First-principles data

When an O vacancy (charge +1; the missing O was bonded to 2 In, 1 Ga and 1 Zn; nearest metals In at 1.9 Å, Zn at 2.3 Å, In at 2.8 Å, Ga at 3.3 Å and Ga at 3.4 Å) in amorphous InGaZnO4 (cooled at 270 K/ps) is calculated with HSE06 on r2SCAN geometries (remark: not checked against measurements; a learned potential made the glass; it may ionize in a larger cell; this form is never the stable one in HSE06), the standard deviation of the whole ESR pattern from In, Ga and H hyperfine splittings is 498.1 mT, the standard deviation of the whole ESR pattern from In, Ga and H hyperfine splittings (without the nucleus that adds most) is 23.0 mT and the participation ratio of the spin (as a share of a cell of about 170 atoms) is 0.029.